DFT results

- Tl3FeCl5 in Fmmm: r²SCAN largest single-site spin moment (m_max) 3.469 Bohr magnetons
- Y5Ru2O12 in C2/m: HISS (remark: doubtful: differences from other cells or methods may come from unequal k-meshes, smearings or other settings) largest single-site spin moment (m_max) 1.463 Bohr magnetons
- MnFe3Se4 in P-42m: r²SCAN largest single-site spin moment (m_max) 3.868 Bohr magnetons
- HfVF6 in Fm-3m: r2SCAN+rVV10 largest single-site spin moment (m_max) 2.404 Bohr magnetons
- Ga2MnWO8 in Cmmm, (010) surface, 10.0 Å film: HSE largest single-site spin moment (m_max) 2.789 Bohr magnetons
- beta-uranium sesquinitride (0001) surface, film thickness 5.7 Å: HSE largest single-site spin moment (m_max) 1.394 Bohr magnetons
- chalcopyrite magnesium silicon phosphide in I-42d, substitutional sodium on the magnesium site, sublattice concentration 1/16: HSE largest single-site spin moment (m_max) 0.077 Bohr magnetons
- Al2MnWO8 in Cmmm: DFT-LDA largest single-site spin moment (m_max) 2.585 Bohr magnetons
- LaMn2BSi2 in P4/mmm: r²SCAN largest single-site spin moment (m_max) 1.091 Bohr magnetons
- Eu2CN2Cl2 (100) surface in C2/m, film thickness 14.2 Å: HSE largest single-site spin moment (m_max) 6.862 Bohr magnetons
- NiGeO3 in R-3: GGA-PBEsol largest single-site spin moment (m_max) 1.568 Bohr magnetons
- Ni8N (111) surface in Fm-3m, film thickness 8.2 Å: HISS largest single-site spin moment (m_max) 0.970 Bohr magnetons